DFT results

Q: What does r²SCAN give for a (1 1 0)-oriented Ca₂Hf₃O₈ surface (C2/m, #12) (5.5 Å film)?
A: The ionization potential is 6.13 eV.